## CaHfO3 (Imma), neutral Hf vacancy, 30-atom cell
DFT (PBEsol) results
total spin moment per cell: 4 μ_B
largest atomic spin magnetic moment: 0.490 μ_B

## V₂Te₃ (#167), neutral Te_V defect, cell size N_atoms = 30
HSE06 hybrid DFT results
total spin moment per cell: 1.974 μ_B
largest atomic spin magnetic moment: 2.370 μ_B

## CdAl₂S₃Se (#1), neutral Cd_Al defect (site 1 of 2), cell size N_atoms = 35
r2SCAN meta-GGA results
total spin moment per cell: 1 μ_B
largest atomic spin magnetic moment: 0.163 μ_B

## Fe₂PtAl₃ (#123), neutral V_Al defect (14-fold site), cell size N_atoms = 24
r2SCAN meta-GGA results
remark: doubtful
total spin moment per cell: 16.28 μ_B

## SrFeO₆I (#149), neutral V_O defect, cell size N_atoms = 27
AM05+U results
remark: not the ground state
total spin moment per cell: 15 μ_B
largest atomic spin magnetic moment: 4.266 μ_B

## Cd₄Zn₄S₅Te₃ (#156), neutral V_Zn defect (next to 4 Te), cell size N_atoms = 48
r2SCAN+D3(BJ) results
remark: doubtful
total spin moment per cell: 0.367 μ_B
largest atomic spin magnetic moment: 0.052 μ_B

## fcc cobalt, W_Co defect, substitution level 1/27
WC results
remark: doubtful
total spin moment per cell: 37.67 μ_B

## SrB2PtO6 (R-3), Zn substituting for B, 1 in 8
DFT (PBEsol) results
total spin moment per cell: 1 μ_B
largest atomic spin magnetic moment: 0.145 μ_B

## Ga₄Al₂PAs₅ (#6), neutral V_Al defect (site 2 of 2), cell size N_atoms = 24
r2SCAN meta-GGA results
total spin moment per cell: 1.08 μ_B
largest atomic spin magnetic moment: 0.189 μ_B

## Y₃TaO₇ (#2), P_O defect (site 1 of 7), substitution level 1/28
r2SCAN meta-GGA results
total spin moment per cell: 1 μ_B
largest atomic spin magnetic moment: 0.487 μ_B

## Sr₃LaFe₄O₁₂ (#229), neutral V_O defect, cell size N_atoms = 40
HSE06 hybrid DFT results
remark: doubtful
total spin moment per cell: 36 μ_B

## tellurium trioxide (#167), Ir_Te defect, substitution level 1/8
r2SCAN meta-GGA results
total spin moment per cell: 3.001 μ_B
largest atomic spin magnetic moment: 1.411 μ_B